Calculated properties

| crystal | symmetry | system | functional | remark | top zone-centre optical mode [1/cm] |
|---|---|---|---|---|---|
| PdAuIn2 | P4/mmm | at 10 GPa | HSE06 | without LO-TO splitting | 173 |